DFT results

HSE06 on r²SCAN geometries run on amorphous InGaZnO4, O atom (bonded to 1 Ga and 2 Zn; 2.71 Å from the defect) at interstitial H (charge -1; as H on metal; nearest metals Zn at 1.7 Å, In at 1.9 Å, Zn at 2.7 Å, In at 2.9 Å and Ga at 3.3 Å) (remark: such values missed their lab check; a learned potential made the glass; usually not the lowest form at this charge; includes a lasting rearrangement of the glass; the sign means little, as η is near 1) finished: oxygen-17 quadrupolar coupling C_Q = -4.01 MHz
HSE06 on r²SCAN geometries run on amorphous In-Ga-Zn oxide (In:Ga:Zn = 3:1:2), O atom (bonded to 3 In and 1 Zn at 1.94 to 2.25 Å), defect-free, quenched sample 4 (remark: such values missed their lab check; a learned potential made the glass) finished: oxygen-17 quadrupolar coupling C_Q = 1.47 MHz
r²SCAN with semicore states run on amorphous In-Ga-O with In:Ga = 1:1, O atom (bonded to 3 Ga at 1.82 to 2.05 Å), undefected host, quenched structure no. 3 (remark: such values missed their lab check; a learned potential made the glass) finished: oxygen-17 quadrupolar coupling C_Q = 4.58 MHz
LAK on r²SCAN geometries run on amorphous In-Zn oxide (In:Zn = 1:1), O atom (bonded to 3 In and 1 Zn; 2.90 Å from the defect) at an O vacancy (charge 0; the missing O was bonded to 3 In and 1 Zn; nearest metals In at 2.0 Å, In at 2.4 Å, Zn at 2.6 Å, In at 2.8 Å and Zn at 3.4 Å) (remark: such values missed their lab check; a learned potential made the glass) finished: oxygen-17 quadrupolar coupling C_Q = -1.43 MHz